Compound & System & Method & Remark & Initial-state ΔBE(O 1s) vs. the O mean in the defect-free film [eV] & Initial-state O 1s core-level shift (CLS) from the same atom's binding energy in the pristine structure [eV] \\
\hline
a-InGaZnO$_4$ (low density, 5.53 g/cc) & O atom (of a hydroxyl; neighbours Zn at 1.87 Å (which has 4 O), Zn at 1.93 Å (4 O); H at 0.989 Å; 0.99 Å from the defect) at interstitial H (charge +1; as a hydroxyl; nearest metals Zn at 2.4 Å, Zn at 2.5 Å, Zn at 2.7 Å, In at 3.1 Å and Ga at 3.4 Å) & r²SCAN & not checked against measurements; a learned potential made the glass; includes a lasting rearrangement of the glass; without the cell's charged background, about 0.2 eV higher per unit of positive charge; with the core hole its sign may differ & -0.04 & 0.27 \\